compound  symmetry  method  elastic constant C44 [GPa]  Poisson's ratio (Hill average)  longitudinal speed of sound in a polycrystal [km/s]  transverse speed of sound in a polycrystal [km/s]  elastic Debye temperature [K]
tetragonal GaCu₂AuS₄  I4̄2m, no. 121  PET-OMat-S (machine-learned potential)  25.66  0.396  4.221  1.754  219.2